{"compound": "Cu2O5Sn", "space_group": "P1, No. 1", "method": "r2SCAN+rVV10", "volume [Å³ per atom]": 11}
{"compound": "CoGaGe2", "space_group": "Cmcm", "method": "r2SCAN meta-GGA", "formation energy [eV per atom]": 0.2}
{"compound": "NaFe4In2SbO12", "space_group": "Pmma", "method": "r2SCANh", "largest atomic moment [μB]": 3.88, "magnetisation [T]": 0.00, "lead of parallel spins over the best other order [meV per magnetic atom]": -225}
{"compound": "GaO3Ti", "space_group": "C2/m, No. 12", "method": "r2SCAN+U", "largest atomic moment [μB]": 0.69, "magnetisation [T]": 0.00, "lead of parallel spins over the best other order [meV per magnetic atom]": -30}
{"compound": "Ruddlesden-Popper Ba2O4Zr", "method": "r2SCAN meta-GGA", "computed least direct gap [eV]": 3.77}
{"compound": "(010)-oriented C4Fe3Mn5 surface", "space_group": "Amm2, No. 38", "method": "r2SCAN meta-GGA", "work function [eV]": 4.5}
{"compound": "CaHg2O3", "space_group": "P63/mcm, No. 193", "method": "r2SCAN meta-GGA", "density [g/cm³]": 8.01, "energy above competing phases [meV/atom]": 174, "cohesive energy [eV/atom]": 3.16}
{"compound": "cristobalite-type AsBO4", "space_group": "I-4, No. 82", "method": "AFQMC on cohesion (against r2SCAN)", "correction by AFQMC to the cohesive energy [eV per atom]": 0.01}
{"compound": "Sc3Ti3Mn6Ge4Si2", "space_group": "P-62m", "method": "r2SCAN meta-GGA", "largest atomic moment [μB]": 3.06, "magnetisation [T]": 0.60, "size of the spin polarisation at Fermi level [%]": 4, "lead of parallel spins over the best other order [meV per magnetic atom]": 47}
{"compound": "F7Sr2Y", "space_group": "P21/c, No. 14", "method": "r2SCAN meta-GGA", "net magnetic moment [μB per atom]": 0.0}
{"compound": "Rb3S2Se", "space_group": "P-62m, No. 189", "method": "r2SCAN+rVV10", "shear modulus [GPa]": 8, "Young's modulus [GPa]": 21}
{"compound": "CoPd2Ti", "space_group": "P4/mmm, No. 123", "method": "DFT (PBEsol)", "bulk modulus [GPa]": 209}
{"compound": "Zn3Mo2N4", "space_group": "R-3m", "method": "r2SCAN meta-GGA", "formation energy [eV per atom]": -0.3}
{"compound": "Ni(BF4)F2", "space_group": "P-1", "method": "r2SCAN+U", "density [g/cm³]": 3.24, "energy above competing phases [meV/atom]": 31}
{"compound": "BaMnSbSe4", "space_group": "P-1, No. 2", "method": "r2SCAN meta-GGA", "formation energy [eV per atom]": -1.0}
{"compound": "Ru2WO7", "space_group": "P21/c", "method": "r2SCAN+rVV10", "computed least direct gap [eV]": 0.16}